r²SCAN run on Ga2Pd4Mg3 (space group P-3m1) finished: bulk modulus K = 113 GPa
r²SCAN run on SrMg2Ag4 (space group I4/mmm) finished: shear modulus = 22.1 GPa, tensile modulus = 58.6 GPa, Poisson's ratio (μ) = 0.33, crystal density = 6.33 g/cc, bulk modulus B = 57.1 GPa, universal anisotropic index = 0.43
r2SCAN+rVV10 run on Hg2SiF5 (space group Cm) (remark: metallic, and in good metals electrons carry most of the heat) finished: B/G = 3.58, longitudinal speed of sound = 2.23 km/s, speed of sound (transverse waves) = 1.01 km/s, Debye sound velocity v_D = 1.13 km/s, θ_D = 130 K, κ_L,min = 0.35 W/(m·K)
r2SCAN with spin–orbit coupling run on C11H18Cl3N2NbO2 (space group P-1) finished: bandgap (r2SCAN, SOC included) = 1.46 eV
r²SCAN run on IrSr3O6 (space group P1) finished: bulk modulus K = 102 GPa
r²SCAN run on RbCe2P3O12 (space group R-3c) finished: formation energy from the elements = -2.9 eV/atom
r²SCAN run on Y2Ir2Al3 (space group C2/m) finished: average QTAIM charge of Y = 1.67 e, average QTAIM charge of Ir = -3.73 e, average QTAIM charge of Al = 1.37 e
r²SCAN run on Mg3Pd4Al7 (space group C2/m) finished: second-order elastic constant C46 = 3.0 GPa
r²SCAN run on NiCoAs4 (space group P2/m) finished: As 4p electron count per atom (filled states) = 3.4, band center ε_4p − E_F of occupied As states = -3.67 eV
r2SCAN+rVV10 run on CdLiRbS2 (space group I-4m2) finished: bandgap pressure coefficient α_P = 57.3 meV/GPa, calculated dE_g/d ln V = -1.70 eV, calculated volume deformation potential of the minimum direct band gap = -1.70 eV, bulk modulus B = 29.6 GPa
r²SCAN run on Cs3VO10S2 (space group P2/c) finished: Cs 5p electron count per atom (filled states) = 6.0, barycentre of the filled part of the Cs 5p band referenced to the valence band edge E_v = -5.82 eV, V 3d electron count per atom (filled states) = 3.0, barycentre of the filled part of the V 3d band referenced to the valence band edge E_v = -2.72 eV, S 3p electron count per atom (filled states) = 1.2, barycentre of the filled part of the S 3p band referenced to the valence band edge E_v = -6.00 eV
HSE06 run on OsNi2Li3O6 (space group C2/m) finished: calculated bandgap energy = 2.6 eV